monoclinic FeCaTlCl₅ in C2/c was studied in r2SCAN+U+rVV10, where its field gradient Vzz (Fe) equals 18.1 ×10²¹ V/m² and its field gradient's asymmetry (Fe) equals 0.14.
Within r²SCAN, ScIr2SiB in I4mm is found to have a states at Fermi level with spin-orbit coupling of 0.26 per eV per atom and a cohesive energy with spin-orbit coupling of 6.44 eV/atom.
The 121Sb Mössbauer spectrum of Sc4GaCSb in Cmcm was studied in r²SCAN, where its isomer shift against InSb (Sb) equals 1.74 mm/s, its quadrupole coupling (Sb) equals 3.26 mm/s, its field gradient Vzz (Sb) equals -7.43 ×10²¹ V/m² and its field gradient's asymmetry (Sb) equals 0.14.
monoclinic Zn₂Ni₂Sc in C2/m was studied in r²SCAN, where its volume equals 13.7 Å³ per atom.
C16H22CuN4O10 in P-1 was studied in r2SCAN+rVV10, where its site moments (Cu) equals 0.70 μB.
Within r²SCAN, orthorhombic RuLiO₄ in Cmcm is found to have a plasma frequency of 1.11 eV, a rms Fermi velocity of 0.97 ×10⁵ m/s, a resistivity times mean free path of 42.7 ×10⁻¹⁶ Ω m², a lowest plasma frequency of 0.89 eV, a highest plasma frequency of 1.44 eV and a resistivity times mean free path along best axis of 25.9 ×10⁻¹⁶ Ω m².
monoclinic BeRbP in C2/m was studied in r2SCAN+rVV10, where its electron density of states mass equals 3.8 m_e, its effective density of conduction states at 300 K equals 1.8e+20 per cm³, its distance to the next conduction band equals 0.15 eV, its hole mass equals 0.54 m_e, its hole density of states mass equals 4.8 m_e and its effective density of valence states at 300 K equals 2.6e+20 per cm³.
tetragonal zinc aluminum telluride in P4̄2m was studied in r2SCAN+rVV10, where its bulk over shear modulus equals 1.73, its longitudinal sound speed equals 3.83 km/s, its transverse sound speed equals 2.19 km/s, its mean sound speed equals 2.43 km/s, its Debye temperature equals 232 K and its minimum lattice thermal conductivity equals 0.47 W/(m K).
Within r²SCAN, monoclinic Sc₄SiAsSe₂ in P2/m is found to have a mean interband ε2 from 800 to 2500 nm of 5.1.
Within r²SCAN, YMg2Cu9 in P63/mmc is found to have an interband ε2 (0.5 eV) of 154, an interband ε2 (0.75 eV) of 76, an interband ε2 (1 eV) of 39, an interband ε2 (1.25 eV) of 21, an interband ε2 (1.5 eV) of 12 and an interband ε2 (2 eV) of 8.1.
Within r2SCAN shifted to the HSE06 gap, monoclinic AlNaP in C2/m is found to have a refractive index at long wavelengths of 2.72, an electronic permittivity of 7.40, a refractive index at 589 nm of 3.15, a birefringence at long wavelengths of 0.174, a birefringence at 589 nm of 0.460 and an onset of direct absorption at 1 per μm of 2.15 eV.
Within r²SCAN, orthorhombic Ag₂PdY in Cmcm is found to have a states at the Fermi level of 0.38 per eV per atom.
Within r²SCAN, tetragonal MgRbHF₂ in P4/mmm is found to have an electron effective mass of 0.84 electron masses.
triclinic lanthanum aluminate in P1̄ was studied in r²SCAN, where its electron density of states mass equals 0.89 m_e, its effective density of conduction states at 300 K equals 2.1e+19 per cm³, its distance to the next conduction band equals 0.23 eV, its hole mass equals 7.2 m_e, its hole density of states mass equals 8.8 m_e and its effective density of valence states at 300 K equals 6.6e+20 per cm³.
Within r²SCAN, trigonal PbNa₂Rb₃F₉ in P3̄m1 is found to have a distance to the next valence band of 0.00 eV.
orthorhombic AlHf₃B₄ in Pmmm was studied in r²SCAN, where its formation energy equals -0.84 eV per atom.